Simulation summary

| Formula | Symmetry | System | Functional | Remark | Result |
|---|---|---|---|---|---|
| BAs (F-43m) with 6.25% of the B atoms replaced by Cd (2.3×10²¹ cm⁻³) | - | periodic array of neutral dopants, at the undoped r2SCAN lattice, no spin-orbit coupling | TASK on r2SCAN geometries | not checked against measurements | Fermi level penetration into the valence band (rigid bands of the pure host, same hole density) 0.669 eV; rigid-band density of states at the Fermi level of the undoped host at the same hole concentration 5.8e+21 per eV per cm³ |
| the reaction Rh(C2H4)2(Cp)* → Rh(cyclo[CCHCHCHCH])(C2H4)2* + H* on Rh(111) precovered with 7.6 CO per nm² | - | 1.57 nm² cell | optB88-vdW//rev-vdW-DF2 | the same calculation in rev-vdW-DF2 missed its lab check on clean surfaces' barriers; any barrier to entering the layer is left out | ETS − E(gas-phase reactant) -1.26 eV |
| InN (indium nitride) | - | C_In, charge +1, C relaxed off the site, no free-carrier scattering, 1e20 defects/cm³ | r2SCAN + T-matrix and Boltzmann transport | this method missed its lab check on dopants that give free carriers; the defect's scattering is probably a little low | average rate of phonon scattering by defects at 0.5 THz 0.21 ns⁻¹; average rate of phonon scattering by defects at 1 THz 6.5 ns⁻¹; average rate of phonon scattering by defects at 1.5 THz 110 ns⁻¹; average rate of phonon scattering by defects at 2 THz 61 ns⁻¹; average rate of phonon scattering by defects at 3 THz 96 ns⁻¹; average rate of phonon scattering by defects at 4 THz 110 ns⁻¹ |
| dissociative ionization of gas-phase ReO2F3 by electron impact to give ReO2F2⁺ + F + 2e⁻ | - | - | CCSD(T)//ωB97X-D3(BJ) | not checked against measurements; some of this molecule's thresholds have a large triples correction | thermochemical onset at 0 K 13.39 eV |
| breaking of the Ge-O bond by aqueous F⁻ in germanium silicate modeled as the cluster GeF3-OSi(OH)3 | - | 3 further explicit waters, etchant at 1 mol/L, associative path | ωB97M-V/C-PCM//B3LYP-D4 | this method missed its lab check; the change with temperature is unreliable | log10 of the Eyring rate constant per bond (s⁻¹) at 80 °C and 1 M etchant 7.4 |
| Mo2C (dimolybdenum carbide) | Pbcn | vacancy-mediated migration of indium, on Mo's site, paired with a vacancy of Mo, axes a < c < b | RPBE on r2SCAN geometries | not checked against measurements; activation energies built on it missed their lab check | barrier to long-range 3D migration 3.09 eV; highest saddle-point energy for solute jumps, relative to the most stable solute–vacancy pair 0.93 eV |
| WN/o-Hf0.5Zr0.5O2/WN stack in short circuit ((001)-oriented Pca2_1 film, W-terminated (0001) electrodes) | - | 8 cation planes thick, ordered alloy, NiAs-type WN strained to fit the film, abrupt single-domain model, polarization counted from cubic fluorite | RPBE on r2SCAN+rVV10 geometries | the same calculation in r2SCAN+rVV10 missed its lab check; the electrode is strained by up to 7.2%; sensitive to spin; includes any change in the interface's bonding | electron barrier change ΔΦn upon polarization switching (away from the electrode minus toward it) -0.16 eV |
| an extra Si atom in amorphous Hf41Si11N48 | - | relaxed from the largest voids, mean over sites | PBEsol on r2SCAN geometries | not checked against measurements; a learned potential made the glass | formation energy in the Si-rich limit (bulk Si reference) 0.66 eV |
| [VF2(OH)(H2O)3](aq) | - | octahedral, triplet | B3LYP-D4/C-PCM with no outer waters | - | r(V–F) 1.892 Å; vanadium–hydroxide bond length 1.867 Å; min. V–water bond length 2.131 Å; maximum V–O distance to coordinated water 2.236 Å |
| reaction of H3O⁺(aq) with the GeO2 model cluster Ge(OGeH3)(OH)2-OGeH3 that hydrolyzes the Ge–O bond | - | 3 further explicit waters, etchant at 1 mol/L, associative path | r2SCAN-D4/SMD//B3LYP-D4 | this method missed its lab check; probably too high, as the hydronium must stay beside the bond | Gibbs free energy of association of the separated reactants into the reactant complex at 25 °C 13.0 kJ/mol; first transition-state free energy with respect to infinitely separated reactants (germanium–oxygen bond formation and hydrogen transfer, 25 °C) 33.1 kJ/mol; free energy of intermediate 1 (adduct) at 25 °C with respect to the separated reactants 30.7 kJ/mol; free energy of intermediate 2 (an adduct) with respect to the isolated reactants at 25 °C 39.1 kJ/mol; free energy at 25 °C of the third activated complex (cleavage of the Ge-O bond) with the separated reactants taken as zero 41.6 kJ/mol; G(product complex) − G(separated reactants) at 25 °C 21.7 kJ/mol |
| α-cristobalite SiO2(101) slab bearing 4.9 single silanols (≡Si-OH) per square nanometer of surface | - | band of the twist of CH2 bonded to C and Ru (mixed with the rock of CH2 bonded to C and Ru; 2 modes per cell) at the reacting site after the step O-H* + Ru(EtCp)(dmpd) → O-Ru(dmpd)* + EtCpH (dmpd = 2,4-dimethylpentadienyl), 1.6 nm² cell | r2SCAN+rVV10 | not checked against measurements; the product may have lower forms | per-cell infrared absorption intensity for light polarized normal to the surface 2.0 km/mol |
| a rearranged form of bare C54-TiSi2(001), after adsorbing 11.5 Br per nm² | - | 1.57 nm² cell | r2SCAN+rVV10 | a rebuilt layer, which a real surface needn't reach | ⟨q_Bader⟩, added Br, CN_Ti = 2 -0.59 e; ⟨d(Br–Ti)⟩ for added Br bonded to 2 Ti 2.589 Å |
| monoclinic hafnium oxide | - | Pb_Hf, charge -1, spin 1/2, about C1 symmetry, nucleus: O with 2 Hf at 1.99 to 2.08 Å and 1 Pb at 2.18 Å, 2.18 Å from the atom with the most spin | HSE06 hybrid DFT | this charge is never the stable one | isotropic part of the ¹⁷O hyperfine tensor -65.0 MHz; axial component of the ¹⁷O hyperfine tensor, (A∥ − A_iso)/2 -15.4 MHz; nuclear quadrupole coupling constant of ¹⁷O -2.65 MHz; EFG asymmetry parameter η 0.53; Voronoi atomic spin population ρ 0.094 electrons; integrated s spin density inside the atomic PAW sphere 0.008 electrons |
| amorphous indium-gallium oxide (1:1 In:Ga) | - | O atom (neighbours Ga at 1.96 Å (which has 4 O), Ga at 2.00 Å (4 O), In at 2.15 Å (5 O), In at 2.23 Å (6 O); 2.98 Å from the defect) at an O vacancy (charge +2; the missing O was bonded to 1 In and 2 Ga; nearest metals In at 2.2 Å, Ga at 2.4 Å, Ga at 2.8 Å, In at 2.9 Å and In at 3.4 Å) | LAK on r2SCAN geometries | such values missed their lab check; a learned potential made the glass; includes a lasting rearrangement of the glass | C_Q (e²qQ/h) of ¹⁷O 1.79 MHz; EFG asymmetry parameter η 0.55 |
| amorphous gallium-zinc oxide (1:1 Ga:Zn) | - | O atom (bonded to 2 Ga and 1 Zn; 3.80 Å from the defect) at interstitial H (charge -1; as a hydroxyl; nearest metals Zn at 2.4 Å, Zn at 2.4 Å, Zn at 2.5 Å, Zn at 2.6 Å and Ga at 2.7 Å) | r2SCAN meta-GGA | such values missed their lab check; a learned potential made the glass; metals trap two of the electrons; includes a lasting rearrangement of the glass | C_Q (e²qQ/h) of ¹⁷O 5.01 MHz; EFG asymmetry parameter η 0.85 |
| adsorbed NiCl2 reacting with adsorbed H to give adsorbed NiCl plus adsorbed HCl on the Si-terminated (111) surface of NiSi2 precovered with 7.8 H per nm² | - | 1.15 nm² cell | RPBE//rev-vdW-DF2 | the layer rearranges into a higher form than its reference, and a lower one may exist; it may split as it lands | ETS − EIS, with the reactants adsorbed separately as the initial state 1.04 eV |
| an extra Ir atom in amorphous InGaZnO4 | - | charge -1, Fermi level at mid-gap, mean over cells' lowest sites | HSE06 on r2SCAN geometries | not checked against measurements; a learned potential made the glass; charge or spin leaves the guest in some cells; an electronic state is unsure | dissolution energy with respect to a free Ir atom -2.21 eV |
| the second intermediate in the aqueous cleavage of the Si-O bond of Si(OSiH3)(OH)F-OSiH3 (a cluster model of SiO2) by H2F3⁻ | - | 3 further explicit waters, etchant at 1 mol/L, associative path; at this point: adduct | ωB97M-V/SMD//B3LYP-D4 | - | Wiberg index of the scissile Si–O bond to the leaving group 0.38; intrinsic atomic orbital partial charge on the central silicon atom 1.97 e; IAO charge q(O) of the leaving atom -0.85 e |
| subsurface N migration toward the (110) surface of W | - | the most weakly bound atom of an adsorbed layer of 10.5 N atoms/nm² (6 per cell), with the others left on the surface, from its most stable site 2.15 to 4.3 Å deep to that up to 2.15 Å deep | RPBE + harmonic transition-state theory on rescaled rev-vdW-DF2 geometries and vibrations | not checked against measurements | base-10 logarithm of the rate constant in s⁻¹ at 200 °C 0.5; base-10 logarithm of the rate constant in s⁻¹ at 300 °C 2.7; base-10 logarithm of the rate constant in s⁻¹ at 400 °C 4.2 |
| CH2C(O)CHCCH* → CH2C(O)CHCC* + H* on the Al-terminated NiAl(100) surface | - | - | rev-vdW-DF2 | - | transition-state C–H bond length for the bond being broken 1.76 Å; imaginary frequency of the transition state (magnitude, rigid slab) 708 cm^-1; net Bader charge of the adsorbate at the transition state -3.25 e; change in forward activation energy on including zero-point energy -0.13 eV |
| one H substituting for O in amorphous In-Sn-Zn oxide (In:Sn:Zn = 1:1:1) | - | mean over sites | HSE06 hybrid DFT | a learned potential made the glass; not checked against measurements | vacancy-filling energy per H relative to H2 gas, with charge 0 empty and +1 filled and the Fermi energy at the conduction-band minimum (negative if favorable) -0.44 eV; vacancy-filling energy per H relative to H2 gas, with charge +2 empty and +1 filled and the Fermi energy at the conduction-band minimum (negative if favorable) -0.24 eV |
| ZnO (space group P63mc) doped with 2.6×10²¹ cm⁻³ Bi (6.25% of the Zn sublattice) | - | periodic array of neutral dopants, at the undoped r2SCAN lattice, no spin-orbit coupling | r2SCAN meta-GGA | the same calculation in HSE06 missed its lab check | theoretical doping-induced band gap change between the host-like band edges 0.599 eV |
| bare Si0.25Ge0.75(001)-2×1 | - | band of the Si-B stretch of BH2 bonded to Si (one mode per cell) at the reacting site after the step BH3(g) → BH2* + H* (at the two atoms of one dimer (bare Si and bare Si)), 2.5 nm² cell | rev-vdW-DF2 | not checked against measurements; the product may have lower forms | per-cell infrared absorption intensity for light polarized normal to the surface 0.7 km/mol |
| amorphous indium-zinc oxide (1:5 In:Zn) | - | Zn atom (bonded to 4 O; 3.70 Å from the defect) (the higher in coupling of 2 such) at an O vacancy with one H 2.3 Å away (charge -1; as H on metal; the missing O was bonded to 1 In and 4 Zn; the metals nearest to the vacant site are Zn at 1.5 Å, Zn at 1.7 Å, Zn at 2.0 Å, Zn at 2.4 Å and In at 2.4 Å) | HSE06 on r2SCAN geometries | such values missed their lab check; a learned potential made the glass; it may ionize in a larger cell; metals trap two of the electrons, and in HSE06 such forms are almost never as stable as charge +1 | C_Q(⁶⁷Zn) 23.6 MHz |